Calculated properties

Within rev-vdW-DF2, a neutral Ir vacancy in Mg3IrCu2 (P-3m1) (48-atom cell, from the pure elements) (remark: doubtful: it includes the strain energy of another functional's geometry) is found to have an E_form of 0.94 eV.

A neutral silicon vacancy defect (VSi) (next to 1 Ni, 3 Si and 3 Ti) in Ni2 Si6 Ti1 (P-3m1) (36 atoms per supercell, pure elements as reference) was studied in PET-OMat-S (machine-learned potential), where its E_form equals 1.50 eV.

Within GGA-PBEsol, a neutral arsenic vacancy defect (VAs) (site 2 of 5) in As5 Ga1 In6 Sb2 (Cm) (42 atoms per supercell, pure elements as reference) is found to have an E_form of 2.43 eV.

A neutral arsenic vacancy defect (VAs) (next to 2 Al and 2 Ga) in Al1 As3 B1 Ga1 (Imm2) (54 atoms per supercell, pure elements as reference) was studied in HSE (remark: doubtful: it includes the strain energy of another functional's geometry), where its E_form equals 2.73 eV.